Relaxed structures from a DFT study of P at the coincidence interface of W(001) with TiN(001)

They can include metastable forms and reference structures, such as a clean host or a free molecule. Learned potentials proposed many of the starting structures, and made any amorphous part.

A periodic cell (N36PTi36W70), relaxed in r2SCAN with the first 26 atoms held:
143
Lattice="6.3378 6.3378 0 -6.3378 6.3378 0 -0.3245 -0.1591 23.2528" pbc="T T T"
N -2.118 2.062 18.87
N -2.119 6.201 18.91
Ti 0.068 2.067 19.05
Ti -2.116 4.141 18.964
Ti 2.026 4.206 18.97
Ti -4.272 6.193 19.004
Ti 0.036 6.19 19.003
Ti 2.041 8.398 19.037
Ti 0.068 10.536 18.996
N -4.201 4.13 19.093
N -0.037 4.132 19.072
Ti 4.22 6.175 19.131
N -6.37 6.317 19.1
N 2.133 6.314 19.102
N -4.193 8.297 19.132
N -0.04 8.288 19.119
Ti -2.117 8.389 19.137
N -2.12 10.441 19.359
W -0.519 0.673 21.23
W -3.765 3.986 21.232
W -0.496 3.985 21.228
W 2.596 7.008 21.234
W -3.68 7.329 21.275
W -0.574 7.338 21.261
W 2.849 3.907 21.353
W -0.785 10.265 21.368
W -0.26 0.975 1.131
W -3.424 4.134 1.125
W -0.275 4.132 1.12
W -3.443 7.286 1.139
W -0.254 7.285 1.139
W 2.899 7.312 1.131
W 2.889 4.137 1.151
W -0.253 10.476 1.157
W 1.294 2.547 2.705
W -1.868 2.552 2.682
W -5.036 5.718 2.705
W -1.869 5.71 2.686
W 1.298 5.716 2.704
W 4.468 5.725 2.722
W -1.87 8.882 2.738
W 1.307 8.884 2.704
W -0.303 0.966 4.292
W -3.472 4.132 4.294
W -0.3 4.132 4.294
W 2.868 4.131 4.293
W -3.474 7.298 4.298
W -0.302 7.298 4.294
W 2.865 7.303 4.297
W -0.305 10.47 4.293
W -1.907 2.547 5.851
W 1.267 2.548 5.879
W -5.086 5.718 5.875
W -1.907 5.716 5.852
W 1.266 5.715 5.878
W 4.425 5.718 5.894
W -1.912 8.882 5.899
W 1.252 8.882 5.873
W -0.337 0.977 7.448
W -3.536 4.132 7.433
W 2.832 4.131 7.446
W -0.337 7.284 7.448
W -0.365 10.468 7.43
W -0.33 4.131 7.466
W -3.505 7.295 7.468
W 2.832 7.305 7.468
W -1.931 2.578 9.005
W -5.175 5.73 9.047
W -1.933 5.682 9.005
W 1.164 8.872 9.044
W 1.232 2.565 9.087
W 1.231 5.698 9.086
W 4.383 5.743 9.083
W -1.954 8.856 9.085
P -3.525 4.129 10.114
W 2.763 4.133 10.548
W -0.389 10.467 10.535
W -0.412 1.165 10.567
W -3.526 7.128 10.576
W -0.411 7.095 10.567
W 2.813 7.471 10.576
N -0.004 1.968 12.578
Ti -0.004 4.132 12.599
N 2.187 4.131 12.628
N -4.105 6.292 12.602
N -0.004 6.296 12.581
N 2.234 8.311 12.599
N 0.055 10.468 12.636
Ti -2.049 2.07 12.717
Ti -4.123 4.132 12.666
N -2.043 4.132 12.732
Ti -2.048 6.195 12.722
Ti 2.076 6.169 12.691
Ti -4.262 8.43 12.689
Ti 0.129 8.432 12.747
Ti -6.21 6.166 12.75
N 4.284 6.199 12.838
N -2.054 8.4 12.847
Ti -2.037 10.467 12.813
Ti 0.029 2.007 14.742
N 0.036 4.132 14.718
N -2.072 2.024 14.794
N -4.171 4.132 14.777
Ti -2.08 4.132 14.798
Ti 2.146 4.131 14.799
N -6.296 6.247 14.833
N -2.072 6.238 14.799
N 2.144 6.242 14.821
Ti -4.165 6.265 14.766
Ti 0.028 6.257 14.754
Ti 4.25 6.272 14.78
Ti -2.088 8.332 14.788
Ti 2.171 8.338 14.757
N -4.196 8.361 14.825
N 0.043 8.357 14.835
Ti 0.053 10.468 14.814
N -2.075 10.47 14.879
N 0.028 2.022 16.912
Ti -4.2 4.12 16.891
N -2.094 4.132 16.899
Ti 0.011 4.118 16.891
N 2.129 4.133 16.915
N -4.21 6.25 16.906
N 0.018 6.247 16.899
N 2.118 8.357 16.915
N 0.014 10.469 16.933
Ti -2.092 1.976 16.963
N 4.24 6.225 16.972
Ti -6.345 6.274 16.961
Ti -2.097 6.304 16.952
Ti 2.151 6.272 16.963
Ti -4.183 8.355 16.986
N -2.099 8.377 16.984
Ti -0.016 8.351 16.977
Ti -2.101 10.46 17.008
W -2.154 2.383 22.722
W -2.152 5.562 22.726
W 1.002 5.553 22.748
W 0.998 2.392 22.763
W -5.311 5.548 22.755
W 4.18 5.587 22.842
W 1.033 8.735 22.768
W -2.152 8.702 22.904

A periodic cell (N36PTi36W71), relaxed in r2SCAN with the first 26 atoms held:
144
Lattice="6.3378 6.3378 0 -6.3378 6.3378 0 -0.3245 -0.1591 23.2528" pbc="T T T"
N -2.118 2.062 18.87
N -2.119 6.201 18.91
Ti 0.068 2.067 19.05
Ti -2.116 4.141 18.964
Ti 2.026 4.206 18.97
Ti -4.272 6.193 19.004
Ti 0.036 6.19 19.003
Ti 2.041 8.398 19.037
Ti 0.068 10.536 18.996
N -4.201 4.13 19.093
N -0.037 4.132 19.072
Ti 4.22 6.175 19.131
N -6.37 6.317 19.1
N 2.133 6.314 19.102
N -4.193 8.297 19.132
N -0.04 8.288 19.119
Ti -2.117 8.389 19.137
N -2.12 10.441 19.359
W -0.519 0.673 21.23
W -3.765 3.986 21.232
W -0.496 3.985 21.228
W 2.596 7.008 21.234
W -3.68 7.329 21.275
W -0.574 7.338 21.261
W 2.849 3.907 21.353
W -0.785 10.265 21.368
W -0.213 0.975 1.118
W -3.375 4.135 1.108
W -0.228 4.134 1.111
W 2.937 4.138 1.143
W -3.396 7.286 1.128
W -0.206 7.287 1.126
W 2.947 7.314 1.119
W -0.203 10.476 1.144
W 1.363 2.548 2.686
W -1.799 2.554 2.665
W -4.966 5.718 2.69
W -1.8 5.712 2.67
W 1.367 5.719 2.685
W 4.538 5.727 2.706
W -1.8 8.884 2.721
W 1.376 8.887 2.69
W -0.213 0.964 4.268
W -3.381 4.134 4.264
W -0.21 4.134 4.274
W 2.958 4.134 4.276
W -3.384 7.301 4.275
W -0.211 7.304 4.27
W 2.956 7.305 4.273
W -0.213 10.472 4.279
W -1.795 2.545 5.831
W 1.38 2.546 5.843
W -1.795 5.723 5.831
W 1.38 5.722 5.842
W -4.969 5.715 5.861
W 4.543 5.716 5.873
W -1.795 8.89 5.877
W 1.369 8.89 5.86
W -0.204 0.948 7.416
W -3.39 4.134 7.409
W -0.192 4.135 7.411
W 2.977 4.134 7.42
W -3.382 7.301 7.419
W -0.204 7.32 7.416
W 2.956 7.305 7.42
W -0.218 10.47 7.436
W -1.795 2.534 8.956
W 1.405 2.523 9.011
W -1.797 5.734 8.955
W 1.405 5.745 9.01
W -4.972 5.695 9.058
W 4.54 5.729 9.075
W -1.798 8.876 9.078
W 1.365 8.911 9.058
P -0.207 4.135 10.079
W -0.252 1.137 10.536
W -3.095 4.133 10.523
W 2.867 4.135 10.536
W -0.252 7.128 10.534
W -3.429 7.171 10.553
W 2.911 7.435 10.554
W -0.211 10.473 10.55
N -2.19 4.133 12.545
N -0.046 1.975 12.569
N 2.129 4.131 12.604
N -0.046 6.289 12.572
Ti -2.109 2.047 12.696
Ti -0.032 4.136 12.675
Ti -2.111 6.219 12.7
Ti 2.039 6.189 12.709
N -4.196 6.311 12.682
N 2.141 8.293 12.681
Ti -4.3 8.412 12.708
N -0.025 10.469 12.701
Ti -4.313 4.131 12.783
Ti -6.325 6.181 12.784
Ti 0.014 8.417 12.781
Ti -2.08 10.467 12.806
N 4.234 6.204 12.852
N -2.104 8.397 12.859
Ti -0.015 2.017 14.75
Ti -2.141 4.132 14.737
N -2.121 2.028 14.791
N -4.235 4.133 14.827
N -0.021 4.132 14.761
Ti 2.103 4.132 14.818
N -2.121 6.236 14.796
Ti -0.017 6.25 14.761
N 2.094 6.239 14.829
Ti -4.204 6.276 14.805
Ti 4.185 6.281 14.804
Ti -2.153 8.326 14.811
Ti 2.132 8.328 14.796
N -4.245 8.365 14.834
N -6.35 6.253 14.857
N -0.012 8.352 14.858
N -2.128 10.47 14.89
Ti -0.015 10.467 14.858
N 0.004 2.025 16.918
Ti -4.222 4.119 16.911
N -2.121 4.133 16.883
Ti -0.025 4.12 16.861
N 2.103 4.133 16.924
N -0.005 6.245 16.905
N -4.235 6.25 16.92
N 2.094 8.358 16.928
Ti -2.11 1.988 16.964
N 4.219 6.226 16.977
Ti -6.374 6.279 16.968
Ti -2.116 6.292 16.953
Ti 2.128 6.27 16.971
Ti -0.045 8.347 16.985
Ti -4.205 8.359 16.992
N -2.121 8.376 16.99
Ti -2.123 10.461 17.025
N -0.012 10.47 16.952
W -2.127 2.385 22.713
W -5.285 5.551 22.746
W -2.126 5.563 22.716
W 1.028 5.55 22.742
W 1.022 2.394 22.758
W 4.205 5.591 22.833
W 1.058 8.734 22.759
W -2.129 8.702 22.896

A periodic cell (N36PTi36W70), relaxed in r2SCAN with the first 26 atoms held:
143
Lattice="6.3378 6.3378 0 -6.3378 6.3378 0 -0.3245 -0.1591 23.2528" pbc="T T T"
N -2.118 2.062 18.87
N -2.119 6.201 18.91
Ti 0.068 2.067 19.05
Ti -2.116 4.141 18.964
Ti 2.026 4.206 18.97
Ti -4.272 6.193 19.004
Ti 0.036 6.19 19.003
Ti 2.041 8.398 19.037
Ti 0.068 10.536 18.996
N -4.201 4.13 19.093
N -0.037 4.132 19.072
Ti 4.22 6.175 19.131
N -6.37 6.317 19.1
N 2.133 6.314 19.102
N -4.193 8.297 19.132
N -0.04 8.288 19.119
Ti -2.117 8.389 19.137
N -2.12 10.441 19.359
W -0.519 0.673 21.23
W -3.765 3.986 21.232
W -0.496 3.985 21.228
W 2.596 7.008 21.234
W -3.68 7.329 21.275
W -0.574 7.338 21.261
W 2.849 3.907 21.353
W -0.785 10.265 21.368
W -0.201 1.037 1.129
W -3.361 4.199 1.122
W -0.214 4.197 1.124
W -3.383 7.349 1.146
W -0.193 7.351 1.144
W 2.961 7.377 1.131
W 2.95 4.203 1.156
W -0.19 10.543 1.155
W -1.779 2.643 2.688
W 1.383 2.638 2.707
W -4.946 5.809 2.711
W -1.779 5.803 2.69
W 1.388 5.81 2.702
W 4.558 5.818 2.723
W -1.779 8.977 2.738
W 1.398 8.979 2.705
W -0.187 1.082 4.289
W -3.351 4.254 4.293
W -0.185 4.25 4.298
W 2.981 4.254 4.301
W -3.355 7.421 4.303
W -0.184 7.424 4.303
W 2.982 7.426 4.297
W -0.186 10.594 4.297
W -1.758 2.696 5.876
W 1.408 2.694 5.88
W -4.93 5.871 5.892
W -1.76 5.869 5.856
W 1.409 5.869 5.859
W 4.572 5.87 5.895
W -1.764 9.044 5.891
W 1.41 9.045 5.876
W -0.169 1.135 7.445
W -0.164 7.509 7.442
W -0.175 10.664 7.436
W -3.321 4.31 7.451
W -0.164 4.306 7.471
W 2.989 4.302 7.453
W -3.333 7.473 7.48
W 2.994 7.477 7.467
W -1.705 5.927 9.016
W 1.407 5.91 9.019
W 1.439 9.161 9.047
W 1.407 2.746 9.087
W -1.726 2.75 9.073
W -4.898 5.923 9.073
W 4.566 5.937 9.08
W -1.761 9.135 9.075
P -0.13 7.505 10.13
W -0.165 10.735 10.537
W -0.163 1.25 10.553
W -3.062 4.404 10.566
W 2.84 4.384 10.563
W -3.257 7.444 10.597
W 2.874 7.553 10.576
N -0.06 1.905 12.602
N -2.203 4.09 12.558
Ti -0.036 4.106 12.613
N 2.125 4.084 12.611
N -2.187 8.202 12.626
N 2.113 8.189 12.608
N -0.044 10.37 12.643
Ti -2.1 2.015 12.664
Ti -2.083 6.14 12.713
N -0.023 6.137 12.748
Ti 2.047 6.121 12.745
N -4.248 6.209 12.729
Ti -0.026 8.212 12.656
Ti -4.361 8.368 12.715
Ti -2.083 10.31 12.747
Ti -6.371 6.117 12.817
Ti 1.99 10.3 12.756
N 4.239 6.14 12.86
Ti -2.154 4.076 14.734
N -0.024 4.073 14.723
N -2.138 1.967 14.783
Ti -0.035 1.963 14.755
N -4.254 4.067 14.811
Ti 2.107 4.075 14.801
Ti -4.217 6.201 14.773
N -2.133 6.175 14.786
Ti -0.024 6.19 14.811
N 2.087 6.179 14.834
Ti 4.179 6.199 14.793
N -4.255 8.305 14.825
Ti -2.156 8.272 14.759
N -0.03 8.278 14.8
Ti 2.104 8.273 14.763
Ti -0.038 10.381 14.817
N -6.36 6.186 14.858
N -2.139 10.398 14.852
N -0.003 1.994 16.913
Ti -4.231 4.087 16.908
N -2.127 4.104 16.876
Ti -0.026 4.085 16.891
N 2.1 4.102 16.917
N -4.243 6.218 16.919
N -0.012 6.216 16.921
Ti -2.131 6.27 16.943
N 2.088 8.326 16.917
N -0.02 10.434 16.935
Ti -2.12 1.958 16.965
Ti -6.379 6.248 16.958
Ti 2.13 6.243 16.967
N 4.214 6.197 16.978
Ti -4.208 8.328 16.972
N -2.128 8.342 16.954
Ti -0.052 8.315 16.957
Ti -2.128 10.421 17.016
W -2.12 2.418 22.725
W -2.118 5.597 22.728
W 1.031 2.428 22.766
W -5.275 5.587 22.758
W 1.033 5.585 22.752
W 4.213 5.621 22.838
W 1.062 8.768 22.765
W -2.122 8.735 22.907

A periodic cell (N36PTi36W70), relaxed in r2SCAN with the first 26 atoms held:
143
Lattice="6.3378 6.3378 0 -6.3378 6.3378 0 -0.3245 -0.1591 23.2528" pbc="T T T"
N -2.118 2.062 18.87
N -2.119 6.201 18.91
Ti 0.068 2.067 19.05
Ti -2.116 4.141 18.964
Ti 2.026 4.206 18.97
Ti -4.272 6.193 19.004
Ti 0.036 6.19 19.003
Ti 2.041 8.398 19.037
Ti 0.068 10.536 18.996
N -4.201 4.13 19.093
N -0.037 4.132 19.072
Ti 4.22 6.175 19.131
N -6.37 6.317 19.1
N 2.133 6.314 19.102
N -4.193 8.297 19.132
N -0.04 8.288 19.119
Ti -2.117 8.389 19.137
N -2.12 10.441 19.359
W -0.519 0.673 21.23
W -3.765 3.986 21.232
W -0.496 3.985 21.228
W 2.596 7.008 21.234
W -3.68 7.329 21.275
W -0.574 7.338 21.261
W 2.849 3.907 21.353
W -0.785 10.265 21.368
W -0.197 0.907 1.137
W -3.36 4.066 1.122
W -0.214 4.067 1.124
W -3.378 7.219 1.14
W -0.194 7.221 1.135
W 2.959 7.248 1.136
W 2.951 4.071 1.158
W -0.188 10.406 1.156
W -1.778 2.458 2.685
W 1.385 2.451 2.703
W -4.942 5.62 2.706
W -1.779 5.617 2.693
W 1.387 5.624 2.705
W 4.559 5.629 2.723
W -1.778 8.786 2.739
W 1.397 8.79 2.71
W -0.184 0.837 4.299
W -3.35 4.006 4.293
W -0.184 4.011 4.297
W 2.982 4.007 4.301
W -3.355 7.173 4.299
W -0.184 7.179 4.291
W 2.985 7.177 4.3
W -0.183 10.343 4.296
W -1.758 2.39 5.854
W 1.41 2.392 5.859
W -4.925 5.551 5.877
W -1.757 5.563 5.876
W 1.409 5.565 5.879
W 4.576 5.552 5.885
W -1.764 8.726 5.9
W 1.41 8.725 5.892
W -0.162 0.75 7.441
W -0.167 7.122 7.446
W -0.171 10.266 7.433
W -3.32 3.949 7.45
W -0.163 3.955 7.47
W 2.989 3.955 7.451
W -3.341 7.12 7.466
W 3.007 7.123 7.477
W -1.701 2.334 9.011
W 1.406 2.346 9.02
W -4.895 5.434 9.046
W -1.724 5.508 9.075
W 1.41 5.51 9.088
W 4.581 5.456 9.065
W -1.77 8.659 9.082
W 1.447 8.668 9.078
P -0.133 0.748 10.128
W -0.159 10.201 10.536
W -3.066 3.847 10.567
W 2.84 3.87 10.562
W -3.465 7.043 10.576
W -0.161 7.011 10.552
W 3.12 7.13 10.589
N -2.205 4.178 12.561
Ti -0.035 4.163 12.609
N 2.123 4.182 12.61
N -4.227 6.417 12.611
N -0.059 6.365 12.606
N 4.143 6.409 12.612
N -0.048 10.573 12.642
Ti -2.087 2.13 12.707
N -0.025 2.133 12.745
Ti 2.044 2.145 12.74
Ti 1.978 6.24 12.71
Ti -2.101 6.253 12.666
Ti -6.37 6.394 12.667
Ti -2.088 10.634 12.744
Ti -4.353 4.306 12.757
N 2.07 8.42 12.752
Ti -0.03 8.488 12.818
N -2.101 8.464 12.87
Ti -2.154 4.192 14.735
N -0.026 4.198 14.721
Ti 4.181 6.334 14.75
N -2.135 2.092 14.783
Ti -0.027 2.08 14.803
N -4.255 4.205 14.813
Ti 2.105 4.194 14.797
N -6.368 6.332 14.799
Ti -4.233 6.337 14.774
N -2.14 6.301 14.789
Ti -0.04 6.305 14.766
N 2.082 6.305 14.82
N -4.255 8.43 14.838
Ti -2.162 8.416 14.798
Ti 2.122 8.405 14.769
Ti -0.042 10.563 14.818
N -0.025 8.424 14.863
N -2.141 10.547 14.852
N -0.003 2.056 16.933
Ti -4.232 4.156 16.911
N -2.128 4.165 16.877
Ti -0.029 4.156 16.889
N 2.1 4.167 16.918
Ti -6.384 6.312 16.939
N -4.242 6.284 16.909
N -0.014 6.277 16.901
N 4.209 6.265 16.942
N 2.084 8.39 16.931
N -0.022 10.509 16.936
Ti -2.128 2.012 16.956
Ti -2.125 6.324 16.955
Ti 2.126 6.303 16.953
Ti -4.204 8.385 16.993
N -2.126 8.408 16.989
Ti -0.05 8.378 16.976
Ti -2.128 10.502 17.019
W -2.12 2.347 22.723
W -2.117 5.529 22.727
W 1.04 5.513 22.749
W 1.028 2.358 22.767
W -5.28 5.515 22.751
W 4.213 5.556 22.846
W 1.066 8.697 22.77
W -2.122 8.67 22.902

A periodic cell (N36PTi36W71), relaxed in r2SCAN with the first 26 atoms held:
144
Lattice="6.3378 6.3378 0 -6.3378 6.3378 0 -0.3245 -0.1591 23.2528" pbc="T T T"
N -2.118 2.062 18.87
N -2.119 6.201 18.91
Ti 0.068 2.067 19.05
Ti -2.116 4.141 18.964
Ti 2.026 4.206 18.97
Ti -4.272 6.193 19.004
Ti 0.036 6.19 19.003
Ti 2.041 8.398 19.037
Ti 0.068 10.536 18.996
N -4.201 4.13 19.093
N -0.037 4.132 19.072
Ti 4.22 6.175 19.131
N -6.37 6.317 19.1
N 2.133 6.314 19.102
N -4.193 8.297 19.132
N -0.04 8.288 19.119
Ti -2.117 8.389 19.137
N -2.12 10.441 19.359
W -0.519 0.673 21.23
W -3.765 3.986 21.232
W -0.496 3.985 21.228
W 2.596 7.008 21.234
W -3.68 7.329 21.275
W -0.574 7.338 21.261
W 2.849 3.907 21.353
W -0.785 10.265 21.368
W -0.226 0.949 1.117
W -3.388 4.108 1.105
W -0.241 4.107 1.105
W 2.924 4.112 1.138
W -3.409 7.259 1.126
W -0.219 7.26 1.121
W 2.933 7.288 1.118
W -0.216 10.45 1.143
W -1.819 2.516 2.666
W 1.345 2.509 2.684
W -4.985 5.679 2.683
W -1.82 5.676 2.669
W 1.348 5.681 2.681
W 4.518 5.689 2.704
W -1.818 8.846 2.712
W 1.356 8.849 2.688
W -0.238 0.914 4.262
W -3.406 4.084 4.259
W -0.236 4.084 4.264
W 2.932 4.086 4.27
W -3.409 7.249 4.274
W -0.234 7.253 4.264
W 2.932 7.257 4.271
W -0.236 10.424 4.274
W -1.825 2.486 5.83
W 1.345 2.485 5.838
W -4.999 5.654 5.846
W -1.824 5.656 5.829
W 1.35 5.66 5.837
W -1.828 8.825 5.845
W 4.51 5.656 5.867
W 1.342 8.825 5.856
W -0.248 0.892 7.408
W -3.408 4.059 7.402
W -0.231 4.064 7.414
W 2.914 4.078 7.408
W -3.437 7.206 7.421
W -0.224 7.218 7.4
W 2.925 7.233 7.44
W -0.243 10.407 7.415
W -1.843 8.789 8.868
W -1.795 2.497 8.972
W 1.314 2.485 9.007
W -5.045 5.586 9.025
W -1.795 5.611 8.976
W 1.333 5.615 9.037
W 1.338 8.82 9.039
W 4.502 5.652 9.068
W -0.269 1.1 10.52
W -3.117 4.05 10.514
W -3.545 7.048 10.524
W -0.274 7.076 10.538
W 2.898 7.343 10.53
W 2.829 3.999 10.551
W -0.295 10.319 10.582
P -1.951 8.626 11.329
N -0.043 1.998 12.54
N -2.179 4.143 12.511
Ti -0.016 4.159 12.531
N 2.145 4.155 12.624
N -0.04 6.324 12.587
Ti -2.1 2.076 12.681
Ti 1.989 2.093 12.688
Ti -2.107 6.174 12.669
Ti 2.014 6.192 12.692
N -4.181 6.344 12.698
N 2.157 8.328 12.669
N 0.012 10.527 12.732
Ti -4.294 4.225 12.819
Ti -6.267 6.22 12.823
N 4.223 6.275 12.795
Ti 0.155 8.457 12.831
Ti -2.059 10.663 12.869
N -2.07 8.458 13.002
Ti -2.118 4.144 14.73
N -0.005 4.161 14.685
Ti -0.015 2.046 14.755
N -2.103 2.06 14.784
Ti 2.109 4.147 14.811
N -4.214 4.167 14.838
Ti -4.168 6.329 14.82
N -2.104 6.257 14.788
Ti -0.021 6.273 14.754
N 2.101 6.264 14.83
Ti 4.2 6.335 14.828
N -4.239 8.399 14.83
Ti 2.163 8.354 14.812
N -6.333 6.286 14.865
Ti -2.121 8.389 14.92
N 0.019 8.384 14.883
N -2.113 10.521 14.919
Ti -0.006 10.493 14.883
N 0.009 2.044 16.917
Ti -4.209 4.136 16.914
N -2.108 4.149 16.879
Ti -0.015 4.133 16.887
N 2.107 4.148 16.921
N -4.224 6.268 16.925
N -0.001 6.256 16.899
N 2.103 8.371 16.937
Ti -2.106 2.005 16.958
N 4.224 6.248 16.978
Ti -6.363 6.299 16.963
Ti -2.106 6.3 16.962
Ti 2.129 6.28 16.97
Ti -4.21 8.376 17
N -2.114 8.388 17.005
Ti -0.021 8.359 16.991
Ti -2.121 10.491 17.035
N -0.004 10.488 16.963
W -2.135 2.37 22.713
W -5.294 5.537 22.743
W -2.133 5.549 22.716
W 1.023 5.538 22.739
W 1.015 2.38 22.757
W 4.199 5.579 22.834
W 1.052 8.721 22.76
W -2.135 8.689 22.892

A periodic cell (N36PTi36W70), relaxed in r2SCAN with the first 26 atoms held:
143
Lattice="6.3378 6.3378 0 -6.3378 6.3378 0 -0.3245 -0.1591 23.2528" pbc="T T T"
N -2.118 2.062 18.87
N -2.119 6.201 18.91
Ti 0.068 2.067 19.05
Ti -2.116 4.141 18.964
Ti 2.026 4.206 18.97
Ti -4.272 6.193 19.004
Ti 0.036 6.19 19.003
Ti 2.041 8.398 19.037
Ti 0.068 10.536 18.996
N -4.201 4.13 19.093
N -0.037 4.132 19.072
Ti 4.22 6.175 19.131
N -6.37 6.317 19.1
N 2.133 6.314 19.102
N -4.193 8.297 19.132
N -0.04 8.288 19.119
Ti -2.117 8.389 19.137
N -2.12 10.441 19.359
W -0.519 0.673 21.23
W -3.765 3.986 21.232
W -0.496 3.985 21.228
W 2.596 7.008 21.234
W -3.68 7.329 21.275
W -0.574 7.338 21.261
W 2.849 3.907 21.353
W -0.785 10.265 21.368
W -0.205 0.988 1.13
W -3.367 4.149 1.12
W -0.218 4.148 1.123
W -3.386 7.3 1.148
W -0.198 7.301 1.137
W 2.956 7.329 1.133
W 2.947 4.153 1.154
W -0.195 10.491 1.158
W -1.787 2.574 2.687
W 1.376 2.568 2.707
W -4.953 5.739 2.709
W -1.788 5.733 2.691
W 1.38 5.739 2.703
W 4.551 5.747 2.724
W -1.787 8.905 2.738
W 1.388 8.908 2.708
W -0.195 0.991 4.288
W -3.364 4.161 4.285
W -0.194 4.159 4.298
W 2.975 4.16 4.294
W -3.365 7.328 4.316
W -0.194 7.33 4.29
W 2.973 7.332 4.297
W -0.194 10.499 4.303
W -1.774 2.581 5.863
W 1.398 2.581 5.871
W -4.943 5.755 5.885
W -1.774 5.754 5.862
W 1.398 5.753 5.866
W 4.564 5.751 5.896
W -1.776 8.921 5.893
W 1.392 8.923 5.883
W -0.179 0.999 7.442
W -3.352 4.176 7.441
W 2.99 4.171 7.441
W -0.182 7.344 7.441
W -0.179 4.172 7.46
W -3.353 7.345 7.491
W 2.984 7.345 7.462
W -0.185 10.513 7.45
W -1.747 2.604 9.018
W -1.737 5.744 9.04
W 1.399 5.751 9.027
W 1.379 2.627 9.062
W -4.932 5.756 9.086
W 4.568 5.775 9.085
W -1.75 8.937 9.084
W 1.392 8.952 9.067
P -3.332 7.349 10.264
W -0.225 1.168 10.548
W -3.085 4.146 10.543
W 2.855 4.236 10.546
W -0.132 7.112 10.548
W -0.166 10.522 10.546
W 2.925 7.451 10.561
N -0.028 1.944 12.543
N -2.211 4.139 12.517
Ti -0.032 4.122 12.515
N -0.066 6.288 12.532
N 2.133 4.102 12.571
Ti -2.215 6.282 12.591
Ti -4.209 8.29 12.588
Ti -2.105 2.051 12.662
Ti 2.033 6.178 12.684
N 2.138 8.277 12.668
N -0.041 10.454 12.711
Ti -4.334 4.14 12.82
Ti -6.36 6.161 12.837
N -4.293 6.208 12.843
N 4.221 6.196 12.841
N -2.123 8.371 12.848
Ti -0.039 8.408 12.813
Ti -2.091 10.445 12.823
Ti -0.014 2.014 14.716
Ti -2.138 4.129 14.697
N -0.025 4.123 14.652
N -2.126 6.219 14.743
Ti -0.038 6.234 14.708
N -2.125 2.024 14.774
N -4.245 4.117 14.837
Ti 2.086 4.108 14.759
N 2.075 6.222 14.811
Ti -4.222 6.261 14.845
Ti 4.161 6.276 14.799
Ti -2.164 8.321 14.841
Ti 2.129 8.308 14.78
N -4.26 8.358 14.786
N -6.366 6.242 14.87
N -0.024 8.338 14.851
N -2.143 10.457 14.88
Ti -0.032 10.451 14.881
N 0 2.026 16.903
Ti -4.216 4.106 16.916
N -2.119 4.131 16.868
Ti -0.026 4.117 16.869
N 2.094 4.125 16.906
N -4.238 6.246 16.939
N -0.014 6.234 16.887
N 2.09 8.348 16.925
Ti -2.114 1.986 16.96
N 4.21 6.223 16.975
Ti -6.387 6.282 16.965
Ti -2.117 6.285 16.957
Ti 2.119 6.262 16.96
Ti -0.047 8.331 16.97
Ti -4.213 8.356 16.992
N -2.128 8.367 16.985
Ti -2.138 10.455 17.013
N -0.02 10.462 16.962
W -2.123 2.391 22.723
W -2.121 5.57 22.727
W 1.028 2.401 22.767
W -5.279 5.561 22.756
W 1.033 5.559 22.752
W 4.211 5.597 22.841
W 1.061 8.742 22.767
W -2.125 8.71 22.905
